Task: estimate the DFT-LDA result for a bilayer of H-MoSTe (Te-Mo-S from the bottom) on WSe2 in AbA BaB stacking (sites lettered from the bottom, anions in capitals, strained to a common lattice) (remark: not checked against measurements).
Answer: interlayer spacing between the facing atomic planes 3.213 Å, electrostatic potential step (vacuum above minus below) -1328.1 mV, interlayer shear mode of rigid layers 20.9 cm-1 and interlayer breathing mode of rigid layers 29.8 cm-1

Q: What does DFT (r2SCAN) give for amorphous indium gallium zinc oxide (In:Ga:Zn = 2:2:1 in atomic ratio) with interstitial fluorine (charge: -1, species: fluoride, F neighbors: Zn 2.01 Å, In 2.24 Å, In 2.27 Å) (remark: a learned potential made the glass)?
A: The highest harmonic wavenumber of the defect's atoms, with the host held is 365 cm-1 and the Bader charge of that F is -0.80 e.

Q: What does hybrid DFT (HSE06) give for N on O's site next to interstitial H in β-Ga2O3 in C2/m (in its lowest form at each charge) (remark: the pair may not be bound; a charge isn't stable at this strain; not checked against measurements)?
A: The change in formation energy at -2% biaxial strain in the (001) plane (charge +2, Fermi level at the valence band top) is 499 meV.

Task: estimate the HSE06-D3(BJ)//r²SCAN+rVV10 with a ωB97M-V cluster correction result for the reaction O-H* + SiH2(NEt2)2 → O-SiH(NEt2)2* + H2 (first ligand exchange) on α-cristobalite SiO2(101) surface with 4.9 single silanol groups/nm² (cell area 1.63 nm²) (remark: r2SCAN+rVV10 missed its lab check on barriers).
Answer: activation barrier (from the adsorbed state) 1.54 eV, transition-state energy (relative to the separated reactants) 0.46 eV, reverse barrier (from the adsorbed products) 2.38 eV and overall barrier (largest rise from any state to a later one, desorption included) 1.54 eV